DFT results

Mo(110)(2×1)-O at half-monolayer coverage, threefold-hollow sites, recoil ejection of Mo from the surface, kick along the outward normal to Mo, 10 Mo-Mo and 2 Mo-O bonds to the surface, 1.12 Å below the highest atom, 1.12 nm² cell at 0 K by RPBE on r²SCAN geometries (remark: the same calculation in r2SCAN missed its lab check on differences between elements' cohesive energies) => frozen-atom removal energy (to take neutral Mo far away with every atom frozen) 8.46 eV
hydroxylated α-Al2O3(0001), with 15.3 bridging OH per nm², then modified (OH replaced by Cl: 0.7 per nm²), recoil ejection of Cl from the surface, PKA: outermost Cl with 1 Cl–Al bond to the surface, direction: outward normal, cell: 1.37 nm², temperature: 0 K by r²SCAN+rVV10 on r²SCAN geometries (remark: not checked against measurements) => frozen-atom removal energy (to take neutral Cl far away with every atom frozen) 5.44 eV
clean W(100) surface, recoil ejection of W from the surface, kick at 25° to the outward normal, random open azimuth, to the outermost W (tied to the surface by 9 W-W bonds), 0.80 nm² in-plane cell, 0 K by r2SCAN (remark: this method missed its lab check on differences between elements' cohesive energies; r2SCAN probably overstates the slab's magnetism; the free atom's calculated spin isn't the real one's) => frozen-atom removal energy (to take neutral W far away with every atom frozen) 7.83 eV
GaAs(100)-(2×2), ending in As-S pairs, recoil ejection of AsS from the surface, kick along the outward normal to the group AsS as a whole with ligands that it shared with its neighbours, which has 2 As-Ga and 2 S-Ga bonds to the surface and whose As is outermost, 1.28 nm² cell at 0 K by r2SCAN (remark: not checked against measurements) => frozen-atom removal energy (to take neutral AsS far away with every atom frozen) 7.09 eV
Si0.5Ge0.5(100)-(2×1) with one H per dimer atom plus 19.6 additional O per nm², recoil ejection of SiO from the surface, kick along the outward normal to the group SiO as a whole with ligands that it shared with its neighbours, which has 2 Si-O, 1 Si-Ge and 1 O-Si bonds to the surface and whose Si lies 4.75 Å below the highest atom, 1.22 nm² cell at 0 K by PBEsol on r²SCAN geometries (remark: not checked against measurements) => frozen-atom removal energy (to take neutral SiO far away with every atom frozen) 11.38 eV
initially bare Cu(111), then modified (added O: 9.1 per nm²), recoil ejection of O from the surface, kick along the outward normal to the O atom, which has 4 O-Cu bonds to the surface and lies 1.45 Å below the highest atom, 0.66 nm² cell at 0 K by PBEsol on r²SCAN geometries (remark: the same calculation in r2SCAN missed its lab check on differences between elements' cohesive energies) => frozen-atom removal energy (to take neutral O far away with every atom frozen) 6.43 eV
HCl-modified a-HfO2 (7.5 HCl per nm² added to the bare surface), recoil ejection of H2O from the surface, kick to the intact H2O along the outward normal, no covalent anchoring, O sitting 0.14 Å lower than the highest atom, cell area 1.19 nm², 0 K by HSE06 on r²SCAN geometries (remark: not checked against measurements; a learned potential made the glass) => frozen-atom removal energy (to take neutral H2O far away with every atom frozen) 0.62 eV
Si(110), with one H on each top Si atom, then modified (added HCl: 4.8 per nm²), recoil ejection of H from the surface, kick along the outward normal to the H atom, which has 1 H-Si bond to the surface and lies 0.81 Å below the highest atom, 1.25 nm² cell at 0 K by r2SCAN (remark: this method missed its lab check on differences between elements' cohesive energies) => frozen-atom removal energy (to take neutral H far away with every atom frozen) 3.80 eV
TiN (100) (bare starting surface, added fluorine coverage 2.8 nm⁻²), recoil ejection of TiF from the surface, TiF with 5 Ti-N bonds to the surface given a translational kick straight out along the normal, its Ti starting 1.82 Å under the highest atom, in a 0.71 nm² cell at 0 K by r²SCAN+rVV10 on r²SCAN geometries (remark: not checked against measurements) => frozen-atom removal energy (to take neutral TiF far away with every atom frozen) 8.60 eV
O/Al(111) at a coverage of 10.9 atoms/nm², recoil ejection of O from the surface, oxygen at a depth of 0.02 Å from the slab's highest atom, attached through 3 O–Al bonds, recoiling perpendicularly outward, 0 K, 0.83 nm² cell by PBEsol on r²SCAN geometries (remark: the same calculation in r2SCAN missed its lab check on differences between elements' cohesive energies) => frozen-atom removal energy (to take neutral O far away with every atom frozen) 8.69 eV
NH2/NH-terminated a-Si3N4, reconstructed, then dosed with HF at 3.4 nm⁻², recoil ejection of Si from the surface, kick along the outward normal to the Si atom and not to its ligands, which has 3 Si-N and 1 Si-F bonds to the surface or its ligands and lies 2.02 Å below the highest atom, 1.16 nm² cell at 0 K by r2SCAN (remark: not checked against measurements; a learned potential made the glass) => frozen-atom removal energy (to take neutral Si far away with every atom frozen) 18.75 eV
GaN(0001) terminated by OH on 75 % and H2O on 25 % of the top-layer Ga atoms, recoil ejection of Ga(OH) from the surface, Ga(OH) with 3 Ga-N bonds to the surface given a translational kick straight out along the normal, its Ga starting 2.34 Å under the highest atom, in a 1.05 nm² cell at 0 K by HSE06 on r²SCAN geometries (remark: not checked against measurements) => frozen-atom removal energy (to take neutral Ga(OH) far away with every atom frozen) 7.30 eV
initially bare Ge(100), with buckled dimers (p(2×2)), then modified (added F: 9.4 per nm²), recoil ejection of GeF from the surface, kick along the outward normal to the group GeF as a whole, which has 2 Ge-Ge and 2 Ge-F bonds to the surface and whose Ge lies 1.73 Å below the highest atom, 1.28 nm² cell at 0 K by r²SCAN+rVV10 on r²SCAN geometries (remark: the same calculation in r2SCAN missed its lab check on differences between elements' cohesive energies; may be of another electronic state than r2SCAN's) => frozen-atom removal energy (to take neutral GeF far away with every atom frozen) 5.48 eV
initially bare MgO(100), with O replaced by 2 F at 0.7 per nm², recoil ejection of F from the surface, outermost F atom with 2 F-Mg bonds to the surface, recoil along the outward surface normal, 1.41 nm² cell, 0 K by r²SCAN+rVV10 on r²SCAN geometries (remark: not checked against measurements) => frozen-atom removal energy (to take neutral F far away with every atom frozen) 6.93 eV
adsorbate-free amorphous InGaZnO4, recoil ejection of O from the surface, O pushed directly away from the surface along its normal, 1 O-Zn and 2 O-Ga bonds holding it, 0.90 Å beneath the uppermost atom, 1.16 nm² cell at 0 K by RPBE on r²SCAN geometries (remark: not checked against measurements; a learned potential made the glass) => frozen-atom removal energy (to take neutral O far away with every atom frozen) 6.55 eV
α-quartz SiO2 (0001) face, 9.7 geminal silanols per square nanometre, after adding 4.2 HCl units per square nanometre, recoil ejection of Cl from the surface, kick along the outward normal to the Cl atom, which has no covalent bonds to the surface and lies 1.03 Å below the highest atom, 1.44 nm² cell at 0 K by RPBE on r²SCAN geometries (remark: not checked against measurements; it's an ion on the surface but leaves neutral, so this includes moving an electron) => frozen-atom removal energy (to take neutral Cl far away with every atom frozen) 5.27 eV